First-principles data

formula; space group; case; method; remark; result
Mo3ReS7Se; P3m1, No. 156; -1% biaxial strain in the (0001) plane; PBE+D3(BJ); -; "unit-cell edge length a 3.137 angstrom; cell length c 24.20 angstrom; mass density 6.260 g/cm3; average nearest-neighbor distance 2.405 angstrom; min. Re–1NN distance 2.395 angstrom; first-shell Re bond distance (max.) 2.397 angstrom"
TaW3Ag; Cm, No. 8; -2% uniaxial strain along [001]; DFT-r2SCAN; doubtful: the average over energy may be far from the value at the Fermi level itself, and can even change the other way; DOS within ~0.2 eV of EF 0.623 states/eV per atom
GeSi3C3Sn; Pm, No. 6; -; DFT (LDA); -; "min. Ge–1NN distance 2.274 angstrom; first-shell Ge bond distance (max.) 2.315 angstrom"
BaSc2ZrS4; C2/m; -0.75% biaxial strain in the (001) plane; DFT-PBE; -; "first-shell Zr bond distance (max.) 2.729 angstrom; out-of-plane strain ε⊥ for the (001) orientation 0.790 %"
Mn2FeTe3; R-3c, No. 167; at 2 GPa; DFT-PBEsol; -; net magnetic moment μ 1.04 μB/atom
CdMnTe2; I-42d, No. 122; -; RPBE; -; net magnetic moment μ 0.00 μB/atom
Pd2SiGe; Pmc21, No. 26; -; SevenNet-0 (machine-learned potential); without LO-TO splitting; highest phonon wavenumber at q = 0 (without LO–TO splitting) 304 cm⁻¹
C15 TiCo2; Fd-3m; -; DFT-r2SCAN; doubtful; "DOS within ~0.2 eV of EF 0.837 states/eV per atom; spin polarisation of the electronic states near the Fermi level -27.04 %; highest spin moment of any atom 1.460 μ_B"